Simulation summary

compound	system	method	remark	result
Au segregated to the Σ3(110) twist grain boundary of bcc Mo	one impurity atom per 0.84 nm²	PBEsol	the same calculation in r2SCAN missed its lab check	E_seg at the most favorable segregation site, relative to a substitutional site in bulk Mo (negative if bound) -0.43 eV
interfacial Ga in the Mo(110)/Ti-TiN(111) coincidence interface (Ti-terminated TiN)	on the most open Mo position, 1 solute per 0.98 nm², 14:13 surface-cell ratio, 0.8° in-plane rotation, TiN under 0.2% and -2.7% strain	r2SCAN	not checked against measurements; an idealized interface, with no sites tried inside the TiN	solute segregation energy, referenced to a substitutional site in bulk Mo (negative values favour segregation) -0.27 eV